When a C atom (in C5H7O2; bonded to 3 H and C; 1.5 Å above the adsorbate-free surface's top heavy atom) of reacted acetylacetone (enol) (split into C5H7O2 (on Ga) and H (on O)) on hydroxylated β-Ga₂O₃(010) surface with 5.8 terminal and 5.8 bridging OH groups per nm² (adsorbed at a surface density of 0.73 × 10¹⁴ per cm²) is calculated with r²SCAN ΔSCF on r²SCAN+rVV10 geometries (remark: not checked against measurements; other products may be lower), the C 1s core-level shift (CLS) referenced to the C atom bonded to 3 H and one C, 1.50 Å from the adjacent heavy atom, in an isolated acetylacetone molecule is -0.97 eV, the initial-state part of the C 1s shift (relative to C bonded to 3 H and C in gaseous Hacac, 1.50 Å from its heavy neighbour) is 0.17 eV and the final-state (screening) part of the C 1s shift (relative to C bonded to 3 H and C in gaseous Hacac, 1.50 Å from its heavy neighbour) is -1.14 eV. When an O vacancy in amorphous In-W-Zn oxide (In:W:Zn = 3:1:2) (mean over sites) is calculated with HISS + transition-state theory with r²SCAN prefactors (remark: a learned potential made the glass; not checked against measurements), the log10 of the vacancy hop rate (s⁻¹), lowest-barrier hop, charge state +2, 100 °C is 3.6, the log10 of the vacancy hop rate (s⁻¹), lowest-barrier hop, charge state +2, 250 °C is 6.4 and the log10 of the vacancy hop rate (s⁻¹), lowest-barrier hop, charge state +2, 400 °C is 7.9. When a pair made of a vacant oxygen site and a carbon atom occupying an oxygen lattice site in α-quartz silicon(IV) oxide (total magnetization (μB): 1 for q = -1, 0 for q = -2) is calculated with HISS (remark: such values missed their lab check), the photoluminescence linewidth at 0 K for recombination of a valence-band hole with the defect in charge state -2 is 0.75 eV. When a free-standing (111) slab, 0.78 nm thick, of AlOs (Pm3̄m, #221) (9-layer slab, Al-terminated on both sides) is calculated with r2SCAN (remark: this method missed its lab check on elements' work functions), the work function is 4.76 eV. We ran r2SCAN on phosphorus in an interstitial position in ordered AlSb₀.₁₂₅As₀.₈₇₅ (F4̄3m, #216) (alloy with an ordered atomic arrangement) (remark: the guest may have taken a host atom's site) and found that its shortest P–Al bond length, q = +3 is 2.42 Å. When the 4-cation-layer rutile (P42/mnm) SnO₂(110) slab in vacuum (2×1 supercell, 2 NH₃ adsorbed on each surface per 43 Å² cell) is calculated with LDA on r²SCAN+rVV10 geometries (remark: not checked against measurements), the surface energy γ (mean of both faces, relative to the crystal and free NH3 at 0 K) is -0.15 J/m2, the total energy referenced to the bulk P42/mnm rutile phase and isolated NH₃ molecules (T = 0 K) is -49.0 meV per cation and the E_ads per NH₃ on the clean slab (negative if exothermic) is -2.002 eV. When a vanadium atom occupying a hafnium lattice site in zircon-type hafnium(IV) silicate (charge -2, spin 3/2, about C2v symmetry, nucleus: O with 1 Si at 1.60 Å, 1 V at 2.12 Å and 1 Hf at 2.16 Å, 2.12 Å from the atom with the most spin, mean of 2 alike) is calculated with HSE06 (remark: the sign means little, as η is near 1), the ¹⁷O quadrupolar coupling constant CQ is -2.62 MHz and the asymmetry parameter η is 0.95. We ran r2SCAN on an H atom (of a hydroxyl; nearest O at 0.989 and 2.60 Å; its O has Ga at 1.91 Å (which has 5 O), Ga at 1.99 Å (5 O)) at interstitial H (charge -1; as a hydroxyl; nearest metals In at 2.4 Å, Ga at 2.4 Å, Ga at 2.5 Å, Ga at 2.8 Å and Ga at 3.1 Å) in amorphous In-Ga oxide (In:Ga = 1:1) (remark: such values missed their lab check, which had only other elements; a learned potential made the glass; it may ionize in a larger cell; metals trap two of the electrons, and in HSE06 such forms are almost never as stable as charge +1) and found that its quadrupolar coupling C_Q(²H) is 0.240 MHz and its electric field gradient asymmetry parameter is 0.01. We ran HSE06//r²SCAN+rVV10 on the removal of one surface atom as GaF3(g) on GaN(101̄0):OH,H (one OH per top Ga, one H per top N) + 4.1 HF nm⁻² (periodic surface cell, 0.99 nm² in area) (remark: not checked against measurements; a rebuilt layer, which a real surface needn't reach; an upper bound) and found that its lowest-energy removal cost among the sites examined, any ligands taken off the surface is 5.42 eV. When an isolated Co adatom on a pseudomorphic Ru monolayer on Ir(111) is calculated with r²SCAN+rVV10 (remark: not checked against measurements; the program warned about an electronic state; the added element's arrangement is assumed), the adatom migration barrier for hopping in the most favourable direction is 0.257 eV. When an O atom (bonded to 2 Ga; to 3 Ga without the defect; 1.68 Å from the defect) at interstitial H (charge -1; as a hydroxyl; nearest metals Ga at 2.3 Å, Zn at 2.5 Å, In at 2.6 Å, Ga at 3.1 Å and In at 3.1 Å) in non-crystalline In–Ga–Zn oxide with [In]:[Ga]:[Zn] = 2:3:1 is calculated with HSE06 on r²SCAN geometries (remark: such values missed their lab check; a learned potential made the glass; metals trap two of the electrons, and in HSE06 such forms are almost never as stable as charge +1; includes a lasting rearrangement of the glass), the ¹⁷O QCC (C_Q) is -4.57 MHz. When a free-standing (111) slab, 1.19 nm thick, of metallic silver (Fm3̄m, #225) (slab of 5 atomic layers, ordered N adlayer (6.9 atoms/nm²) on the top surface) is calculated with PBEsol on rescaled r²SCAN geometries (remark: functionals differ widely on its moments), the DOS(EF) normalised by the number of atoms in the conductor is 0.377 states/(eV atom). When an O atom (of a hydroxyl; neighbours Ga at 1.97 Å (which has 4 O), Zn at 1.98 Å (4 O); H at 0.979 Å; 0.98 Å from the defect) at interstitial H (charge +1; as a hydroxyl; nearest metals Zn at 2.3 Å, Ga at 2.4 Å, Ga at 2.8 Å, Zn at 3.0 Å and Zn at 3.1 Å) in amorphous Ga-Zn-O with Ga:Zn = 1:2 is calculated with LAK with a full core hole on r²SCAN geometries (remark: such values missed their lab check; a learned potential made the glass; includes a lasting rearrangement of the glass), the O K-edge absorption onset shift relative to the same atom without the defect is 2.07 eV and the O K-edge XAS centroid shift vs. the same atom in the defect-free structure is 0.61 eV. We ran optB88-vdW on rev-vdW-DF2 geometries on an ordered monolayer of the carboxylic acid C8H8O2 (R-COOH → RCOO* + ½ H2, R = benzyl) on Ta(110) (clean surface) (remark: this kind of calculation missed its lab check; at one density or more, a carboxylate has bent over, and binds through its carbon too) and found that its packing density with the lowest energy per molecule among 3.72, 4.35 and 5.21 is 3.72 molecules/nm². When a C atom (bonded to 3 H and C; one of 3 alike) of intact adsorbed tBuOH on bare CoSi2(111), ending in a Si-Co-Si trilayer (coverage 0.91 per nm²) is calculated with r²SCAN on r²SCAN+rVV10 geometries (remark: the hole is probably overscreened in this small cell), the Bader charge of C with the core hole (hole charge included) is -1.13 e and the number of electrons gained by the adsorbate on core-hole formation from Bader analysis, which overestimates the charge transfer is 0.29. We ran r2SCAN on a pair made of an yttrium atom occupying a zirconium lattice site and a nitrogen atom occupying an oxygen lattice site in zircon-type ZrSiO₄ (lowest-energy configuration for each charge state) (remark: the pair may not be bound; not checked against measurements) and found that its relaxation volume in charge state -2 with the Fermi level at the valence band maximum is 12.5 Å³, its Ω_rel for q = -2 with EF at the conduction-band minimum is 3.6 Å³, its biaxial strain coefficient of the formation energy ((001) plane, tensile strain positive) in charge state -2, Fermi energy at the valence-band maximum is -185 meV/%, its minimum ∂E_form/∂ε over orientations, uniaxial tension along [100] with lateral relaxation, charge state -2, Fermi level at Ev is -92 meV/% and its upper limit over orientations of the formation energy vs. tensile strain slope, uniaxial stress along [100], charge -2, Fermi energy at the valence band edge is -86 meV/%. When an ordered monolayer of the thiol C12H23F3S (R-SH → RS* + H*, R = 12,12,12-trifluorododecyl, H* on a surface anion) on bare AlN(10-10) (3.24 molecules per nm², 1 per cell) is calculated with rev-vdW-DF2, the no. of gauche bonds in tails is 0 per cell, the ⟨N_bonds⟩ (molecule–surface) is 2 per molecule and the mean bond length between adsorbate S and surface Al is 2.48 Å. We ran HSE06 on a cobalt atom occupying a lanthanum lattice site in A-type lanthanum sesquioxide (total magnetization (μB): 5 for q = +3, 6 for q = +2) (remark: the same atoms are lower as another defect; may be a broken-symmetry spin state; the spin is unsure; such values missed their lab check) and found that its effective phonon energy ħΩ in charge state +3, along the +3/+2 configuration coordinate is 18 meV, its reorganization energy in charge state +2, from the optimized geometry of charge state +3 is 1.18 eV, its Huang–Rhys factor in charge state +2, starting from the geometry of charge state +3 is 48, its effective phonon energy ħΩ in charge state +2, along the +3/+2 configuration coordinate is 20 meV and its emission linewidth at 0 K for electron capture by the +3 charge state is 0.42 eV. When Mg on Hf's site next to Ti on Hf's site in monoclinic HfO2 (P21/c) (charge 0, atom: Ti with 6 O at 1.92 to 2.30 Å, part of the defect) is calculated with PBEsol ΔSCF on r²SCAN geometries (remark: such values missed their lab check, which had only other elements), the Ti 2p core-level shift with respect to Ti_Hf in the 0 charge state is -0.14 eV. We ran LAK ΔSCF on r²SCAN geometries on an In atom (with a share of the trapped electrons; neighbours O at 2.14, 2.22, 2.27, 2.42 and 2.45 Å; nearest metal Zn at 3.02 Å; 3.4 Å from the defect) at an O vacancy holding one H (charge -1; as H on metal; the missing O was bonded to 2 In, 1 Ga and 1 Zn; nearest metals Zn at 1.9 Å, In at 2.3 Å, In at 2.3 Å, Ga at 2.5 Å and In at 3.4 Å) in amorphous In-Ga-Zn oxide (In:Ga:Zn = 1:2:1) (remark: not checked against measurements; a learned potential made the glass; it may ionize in a larger cell; metals trap two of the electrons, and in HSE06 such forms are almost never as stable as charge +1; without the cell's charged background, about 0.2 eV higher per unit of positive charge) and found that its In 3d core-level shift (CLS) from the mean In binding energy in the pristine film is -0.86 eV. We ran PBEsol on lanthanum-doped Hf₀.₅Zr₀.₅O₂ in the polar Pca2_1 phase, La on 12.5% of cation sites with compensating V_O on 3.12% of O sites (coherent with the (001) plane of the polar phase at 0% biaxial strain, in its own most stable orientation, one SQS supercell (Hf₁₄Zr₁₄La₄O₆₂)) (remark: not checked against measurements) and found that its shortest axis of the pseudocubic unit cell is 5.106 Å, its second-longest pseudocubic lattice parameter is 5.151 Å and its longest cell edge in the pseudocubic setting is 5.279 Å. When one impact of a neutral 25 eV Ar atom on β-Si₃N₄(0001) terminated by 6.0 NH₂ and 6.0 NH per nm², dosed with 5.3 HCl per nm² (0° incidence, aim 0.1 Å from the highest Si atom, line of flight 1.22 Å from H at +4.1 Å and 0.33 Å from H at +3.1 Å relative to the top, T_slab = 0 K, at the peak of the force on the projectile) is calculated with RPBE on r²SCAN geometries (remark: not checked against measurements; one trajectory, not a mean), the potential energy U, with U = 0 for the slab at rest and the projectile infinitely far away is 6.25 eV. When perovskite CaTiO3 with 1 La for Ca and 1 Sc for Ti in 8 formula units (one quasi-random cell, stress-free, space group P1) is calculated with r²SCAN+rVV10 (remark: not checked against measurements), the average bond length dav of Ca is 2.472 Å, the smallest nearest-neighbor distance around Ca is 2.274 Å, the effective CN of Ca atoms is 7.5, the maximum displacement of calcium atoms from their ideal sites is 0.26 Å, the average bond length dav of La is 2.528 Å and the smallest nearest-neighbor distance around La is 2.387 Å. We ran transition-state theory with Eckart tunneling on r²SCAN-D4//ωB97X-D3(BJ) on the vapor-phase conversion of WH₃Cl₂ and AlH₃ into WH₄Cl and AlH₂Cl by exchange of ligands (remark: not checked against measurements; in ωB97M-V at 300 °C it's limited by collisions, so only an upper bound; one step's saddle wasn't found in DFT; part of the path wasn't followed, so the barrier may be higher; overstated, as the saddle lies below the reactants; the pair may be trapped as a complex; strong spin-orbit coupling is left out) and found that its log10 rate constant (cm3 molecule-1 s-1, 100 °C, high-P limit) is -9.4, its log10 rate constant (cm3 molecule-1 s-1, 200 °C, high-P limit) is -9.3, its log10 rate constant (cm3 molecule-1 s-1, 300 °C, high-P limit) is -9.3 and its log10 rate constant (cm3 molecule-1 s-1, 400 °C, high-P limit) is -9.3.